DFT results

Ru substituting for Sc at the (111) coherent twin boundary in Al3Sc (#221) (mirror-type twin boundary, with respect to the same species on its bulk site) was studied in PBEsol on rescaled r²SCAN geometries (VASP) (remark: not checked against measurements; the reference site may not be converged; a lower structure may be missing), where its site energy at 0.0 Å from the fault center with 12 Al neighbors equals -0.049 eV and its site energy at 2.3 Å from the fault center with 12 Al neighbors equals -0.262 eV. Within r²SCAN (VASP), interstitial helium at a coherent (111) twin boundary in InP (#216) (rotation twin, defect charge 0, referenced to its lowest-energy bulk configuration) (remark: not checked against measurements) is found to have a site energy E_site for a position adjacent to 3 In and 3 P, offset 0.1 Å from the middle of the fault toward the anion-polar face of -0.171 eV, an E_site (3.0 Å from the fault midplane toward the cation face, neighbors: 4 In) of 0.004 eV, an E_site (6.4 Å from the fault midplane toward the cation face, neighbors: 4 In) of 0.000 eV, a site energy E_site for a position adjacent to 4 P and offset 6.4 Å from the middle of the fault toward the anion-polar face of 0.095 eV and an E_site (7.3 Å from the fault midplane toward the cation face, neighbors: 4 P) of 0.094 eV. Within r²SCAN (VASP), Li substituting for Cd at the I2 intrinsic stacking fault on (0001) in CdSe (#186) (-1 charge state, referenced to the corresponding bulk site on the energetically favored side of the polar fault) (remark: not checked against measurements; uncertain by about 0.01 eV from the potential step across the fault) is found to have a site energy at 0.4 Å from the fault center toward the cation face (cubic stacking) of 0.021 eV, a relative energy of the site in a cubic-stacked layer 3.1 Å from the fault centre towards the anion-terminated face of 0.044 eV, a site energy at 4.0 Å from the fault center toward the cation face (hexagonal stacking) of 0.003 eV and a site energy at 11.1 Å from the fault center toward the cation face (hexagonal stacking) of 0.001 eV. Within RPBE on rescaled r²SCAN geometries (VASP), Ca on Ag's site at the coherent twin boundary on (111) in Ag (Fm-3m) (relative to its site in the bulk) (remark: not checked against measurements) is found to have an E_site at d = 0.0 Å from the fault center (hexagonal layer) of -0.017 eV and a site energy ΔE in a cubic (ABC) stacking environment, 2.4 Å from the central plane of the planar defect of -0.009 eV. Within PBEsol on rescaled r²SCAN geometries (VASP), Mn substituting for Ga at the (111) coherent twin boundary in GaAs (#216) (rotation-type twin, net charge -1, vs. the equivalent bulk site on whichever side of the polar fault is lower in energy) (remark: not checked against measurements; uncertain by about 0.005 eV from the potential step across the fault) is found to have an E_site (hexagonal stacking, 1.2 Å from the fault midplane toward the anion face) of -0.015 eV and a site energy at 2.0 Å from the fault center toward the cation face (cubic stacking) of 0.006 eV. The solute W on the (111) surface of Rh (Fm-3m) (unreconstructed, with the B step (close-packed, with a triangular microfacet), on the vicinal (332) surface with terraces 12.3 Å wide, one W per 8.0 Å of step, relative to W in place of a top-layer Rh atom in the terrace's middle) was studied in RPBE on rescaled PBEsol geometries (remark: not checked against measurements; a single point with large forces left, so relaxing it would change the energy), where its substitutional site energy at a step-edge Rh position equals 0.25 eV, its site energy for substitution of a top-layer Rh atom at the foot of the step equals -0.60 eV, its site energy of the solute adsorbed at the step, with a bulk reservoir for the extra rhodium atom equals 1.18 eV and its site energy of the solute adsorbed on the terrace, with a bulk reservoir for the extra rhodium atom equals 2.19 eV. Ir substituting for Au at the (111) coherent twin boundary in Au (#225) (with respect to the same site in the bulk) was studied in RPBE on rescaled r²SCAN geometries (VASP) (remark: not checked against measurements), where its E_site at d = 0.0 Å from the fault center (hexagonal layer) equals 0.055 eV and its site energy ΔE in a cubic (ABC) stacking environment, 2.4 Å from the central plane of the planar defect equals 0.038 eV. Within r²SCAN (VASP), interstitial Li atom at an intrinsic stacking fault (ISF) on (111) in AlP (#216) (net charge +1, measured from its minimum-energy bulk position on whichever side of the polar fault is lower in energy) (remark: not checked against measurements; uncertain by about 0.005 eV from the potential step across the fault) is found to have a site energy E_site for a position adjacent to 3 P and 3 Al, offset 1.5 Å from the middle of the fault toward the anion-polar face of 0.134 eV, a site energy at 1.7 Å from the fault center toward the cation face, next to 1 P and 1 Al of 0.816 eV, a site energy at 1.7 Å from the fault center toward the cation face, next to 3 P and 3 Al of 0.100 eV, a site energy E_site for a position adjacent to 4 P and offset 4.3 Å from the middle of the fault toward the anion-polar face of 0.058 eV, a site energy at 4.3 Å from the fault center toward the cation face, next to 4 Al and 6 P of 0.414 eV and an E_site (5.1 Å from the fault midplane toward the cation face, neighbors: 4 P) of -0.001 eV.